crystal  case  method  remark  log10 of the prefactor of the reaction from the adsorbed state in s⁻¹ (250 °C)  log10 of the rate constant of the reaction from the adsorbed state in s⁻¹ (250 °C)
amorphous SiO₂ with 4.1 OH per 100 Å² of surface  reaction O-H* + Hf(NMe2)4 → O-Hf(NMe2)3* + HNMe2 (Hf(NMe2)4 = tetrakis(dimethylamido)hafnium) at a full inhibitor layer of butylphosphonic acid (bound by BuPO3H2 + OH* → PC4H10O3* + H2O; 3.4 per nm²), 1.45 nm² cell, gas at 10 Pa  transition-state theory on r2SCAN+rVV10  not checked against measurements; from a constrained structure, not a true saddle; one patch of a glass that a learned potential made; the slab has a lower form; with estimated vibrations  9.9  -33.8
clean ruthenium (0001) surface  reaction [C5H9O2]* + Ru(tmm)(CO)3 → [C5H9O2]Ru(tmm)(CO)2* + CO (Ru(tmm)(CO)3 = tricarbonyl(trimethylenemethane)ruthenium) at a full inhibitor layer of pivalic acid (bound by tBuCOOH → C5H9O2* + ½ H2; 3.8 per nm²), less one molecule per cell,, 1.57 nm² cell, gas at 10 Pa  transition-state theory on r2SCAN+rVV10  not checked against measurements; from a constrained structure, not a true saddle; the products lie above the transition state; with estimated vibrations  12.5  5.7